Simulation summary

Mn$_2$Cr$_3$V$_3$ (Pmmm) | HSEsol | DOS within ~0.4 eV of E$_F$: 0.423 states/eV per atom
BaCaSnAsP (Cmc21) | hybrid DFT (HSE06) | enthalpy of mixing ΔH$_{mix}$ from the Cmc21 end members BaCaSnAs$_2$ and BaCaSnP$_2$: 12.18 meV per atom
GaIn$_6$As$_3$Sb$_4$ (P1), P-on-As substitution (P$_{As}$) (next to 1 Ga and 3 In), on 1 of 6 sublattice sites | HSE03 | calculated occupied-unoccupied gap: 0.000 eV
Ca2PbBr6 (C2/m) | r²SCAN+D3(BJ) | electron effective mass m*: 0.87 m0
AlInS$_2$Se (Cmc2$_1$), 2D form, layer number N = 1 | HSE06+D3 | calculated smallest direct gap: 3.209 eV
SrO4Cl2, sheet | WC | valence band maximum below the vacuum level: 4.64 eV
CoFe$_2$Hf$_6$N$_6$ (Fmmm) | hybrid DFT (HSE06) | maximum local spin moment: 2.065 μB
ordered YCu$_4$Al$_{0.5}$Ga$_{1.5}$ (P$\bar{4}$m2) | DFT (LDA) | DOS within ~0.4 eV of E$_F$: 0.337 states/eV per atom
MoZrPdSe$_6$ (Cm), 2D form, layer number N = 1 | DFT (r2SCAN) (remark: doubtful) | work function: 5.65 eV
zircon scandium vanadate, Zn-on-vanadium substitution (Zn$_{V}$), on 1 of 6 sublattice sites | DFT (r2SCAN) | net μ$_{spin}$ per cell: 3 μB | maximum local spin moment: 0.583 μB
Sn$_4$Zn$_4$PNAs$_6$ (P1) | DFT-PBEsol | volume per atom: 22.9 Å3/atom
Zr3In (P63/mmc) | vdW-DF3-opt2 | DOS within ~0.2 eV of E$_F$: 0.994 states/eV per atom